Simulation summary

1. monoclinic platinum palladium nickel silicide (Pt2PdNiSi4) in No. 6, at p = 20 GPa: PBE near-Fermi-level density of states (DOS, window half-width ≈ 0.2 eV) 0.261 states/eV per atom